AM05 run on intermetallic RuNiCuAl2 (110) surface in I4mm, slab thickness = 8.4 Å finished: N(E) within ~0.2 eV of EF = 0.554 states/eV per atom
DFT-PBEsol run on YbAl2Ge2 in P-3m1, (0001) surface, 6.7 Å film finished: N(E) within ~0.2 eV of EF = 2.629 states/eV per atom